Computed values

InGaZnO4 (amorphous, quench rate = 3 K/ps), H atom (neighbours In at 1.97 Å (which has 5 O), In at 2.03 Å (6 O); nearest O at 2.55 and 2.55 Å) at an O vacancy holding two H (charge 0; as two H on metals; the missing O was bonded to 3 In and 1 Zn; nearest metals Zn at 1.9 Å, In at 2.2 Å, In at 2.2 Å, In at 2.3 Å and Ga at 3.1 Å)
functional: DFT (r2SCAN)
remark: such values missed their lab check, which had only other elements; a learned potential made the glass
²H QCC (C_Q): 0.046 MHz
quadrupolar asymmetry parameter η_Q: 0.20

amorphous Si3N4 with 4.3×10¹⁴ cm⁻² NH2 and 4.3×10¹⁴ cm⁻² NH, reaction [C4H10O3Si]H* + Ru(EtCp)2 → [C4H10O3Si]Ru(EtCp)* + EtCpH (Ru(EtCp)2 = bis(ethylcyclopentadienyl)ruthenium) at a full inhibitor layer of butyltrihydroxysilane (bound by Si(nBu)(OH)3 + NH2* → SiC4H11O3* + NH3; 3.4 per nm²), less one molecule per cell,, lateral cell area: 1.16 nm²
functional: r2SCAN+rVV10
remark: one patch of a glass that a learned potential made; the reference layer relaxed to a lower form; the slab has a lower form
Bader net atomic charge of the reacting O at the saddle point: -1.44 e
Bader net atomic charge of the reacting H at the saddle point: 0.41 e
Bader net atomic charge of the reacting Ru at the saddle point: 0.79 e
Bader net atomic charge of the reacting C at the saddle point: -0.19 e

an extra Mo atom in amorphous Ta2O5, charge 0, mean over cells' lowest sites
functional: DFT (r2SCAN)
remark: not checked against measurements; a learned potential made the glass
dissolution energy relative to bulk Mo: 2.60 eV
solution energy relative to a free Mo atom: -3.01 eV

a free-standing (101) film of 10 cation layers cut from rutile (P42/mnm) SnO2, bare
functional: r2SCAN+rVV10
remark: not checked against measurements
vertical distance from cation layer 1 to cation layer 2, counted from the surface and averaged over the upper and lower faces: 2.609 Å
vertical distance from cation layer 2 to cation layer 3, counted from the surface and averaged over the upper and lower faces: 2.667 Å
vertical distance from cation layer 3 to cation layer 4, counted from the surface and averaged over the upper and lower faces: 2.651 Å
vertical distance from cation layer 4 to cation layer 5, counted from the surface and averaged over the upper and lower faces: 2.656 Å
vertical distance from cation layer 5 to cation layer 6, counted from the surface and averaged over the upper and lower faces: 2.654 Å

gas-phase reaction La(EtCp)3 → La(EtCp)2 + EtCp
functional: ωB97M(2)//PBE0-D3(BJ)
remark: not checked against measurements
DH_298 (bond dissociation enthalpy): 430.8 kJ/mol

the 180° domain wall on (21-30) in wurtzite AlN, an IDB* with a kink every 2½ cells, whose step moves those kinks, at -4% biaxial strain across the polar axis
functional: r2SCAN+rVV10
mean Al bond length in the bulk-like region of a domain: 1.851 Å
mean Al bond length at the domain wall: 1.840 Å
mean Al bond length at the transition state for domain-wall motion: 1.836 Å

non-defect Si-O bond near the interface of a-InGaZnO4 covered by a-SiO2, 0.4 Å into the amorphous InGaZnO4 from interface 1, total charge 0, reaction: Si-O + H2 → Si-H + H-O
functional: hybrid DFT (HSE06)
remark: one path at one site in one model; not checked against measurements
activation energy of the forward reaction: 1.71 eV
E_a,rev: 1.82 eV
ΔE = E_final − E_initial: -0.12 eV

single Ca atom on freestanding monolayer 1H-WSe2 with a V_W defect, at the global minimum of the potential energy surface
functional: r2SCAN+rVV10
z coordinate relative to the sheet's mid-plane: 0.00 Å
Bader charge of Ca: 1.33 e
Hirshfeld spin population of Ca, N↑ − N↓: 0.08 Bohr magnetons
total spin magnetic moment: 2 Bohr magnetons
closest Ca–Se distance: 2.74 Å
closest Ca–W distance: 3.44 Å

clean (001) surface of GaAs in the c(4×4)β structure, reaction H2S(g) → SH* + H* (dissociative adsorption) at the two atoms of one dimer (bare As and bare As), middle dimer in its block, cell area 1.28 nm²
functional: rev-vdW-DF2//r2SCAN+rVV10
remark: not checked against measurements
binding energy before reaction (negative if bound): -0.19 eV
reaction energy from separated reactants to product: 0.80 eV

HfO2 in Pca21, interstitial Ru, in the lowest form on its migration path
functional: hybrid DFT (HSE06)
remark: a rival form or path lies close; a doubtful electronic state; not checked against measurements
V_rel (q = +2, E_F = VBM): 21.0 Å^3
relaxation volume of the defect with charge +2, electron chemical potential at the CBM: 23.8 Å^3

gaseous Al(SiMe3)Cl, name: chloro(trimethylsilyl)aluminium
functional: ωB97M-V//ωB97X-D3(BJ)
change in cation energy upon geometry optimization from the neutral structure (cation rearranges): -1.19 eV
ΔE_relax (anion, neutral geometry → anion geometry): -0.46 eV

bare Cu(111), Hf atom (bonded to 4 O, and to 2 Cu of the surface) of intact adsorbed Hf(OMe)4, coverage 1.14 per nm²
functional: RPBE ΔSCF on r2SCAN+rVV10 geometries
remark: its lab check passed, but had no case like this; its calibration, in a metal, may not carry over; less sure for a transition metal in a compound
hafnium 4f7/2 electron binding energy below the Fermi level after calibration against a single experimental peak: 15.71 eV